At the r²SCAN level, Ge2Sn4Se5Te (No. 156) shows a lowest ω_opt(Γ) (< 0 if imaginary) of 25.24 cm-1.

At the optB88-vdW level, GeBi2S2Te2 (No. 160) shows a lowest ω_opt(Γ) (< 0 if imaginary) of 31.21 cm-1.

According to PBEsol, PtCo2Cu3 (P-6m2) has a lowest ω_opt(Γ) (< 0 if imaginary) of 46.41 cm-1.

According to PET-OMat-S (machine-learned potential), InGa3P2Bi2 (No. 6) has a lowest ω_opt(Γ) (< 0 if imaginary) of 22.55 cm-1.

According to PBEsol, CaSnTe2 (No. 166) has a lowest ω_opt(Γ) (< 0 if imaginary) of 69.89 cm-1.

According to PBEsol, BeHgSi2P4 (No. 82) has a lowest ω_opt(Γ) (< 0 if imaginary) of 83.97 cm-1, an average high-frequency dielectric constant of 11.98, a mean phonon thermal conductivity κph at a temperature of 300 K of 15.34 W/mK, a lattice thermal conductivity κ⊥ (normal to c) at 300 K of 16.03 W/mK, an average κL at 300 K (isotopically pure) of 15.53 W/mK and an isotropically averaged refractive index n(λ → ∞) of 3.462.

According to rVV10, Sn2S2SeTe (P3m1) has a lowest ω_opt(Γ) (< 0 if imaginary) of 24.75 cm-1.

According to PBEsol, Ca4Po3Te (No. 221) has a lowest ω_opt(Γ) (< 0 if imaginary) of 38.84 cm-1 and a ne − no of 0.000.